Calculated properties

At the HSE06 level, a (0 0 1)-oriented surface of TaRhP [#62] (d_slab = 3.6 Å) shows a theoretical VBM–CBM gap of 0.00 eV. Experiment gives bulk TaRhP (C37 (Co2Si type), Pnma) a band gap of 0 eV (a metal, no gap). At the mBEEF level, Ir substituting for Si in thortveitite (Sc2Si2O7) [C2/m] (1 in 8) shows a total magnetization of the cell of 1 Bohr magnetons and a largest on-site spin moment of 0.614 Bohr magnetons. According to r2SCAN+D3(BJ)-ATM, a neutral Cu interstitial in K4CdBr6 [R-3c] (44-atom cell, from the pure elements) (remark: doubtful: it includes the strain energy of another functional's geometry) has a defect formation energy of 3.00 eV. At the PBEsol level, the (100) surface of HfCrN [P4/nmm] (4.6 Å film) (remark: doubtful) shows a magnetic moment of 0.41 Bohr magnetons per atom.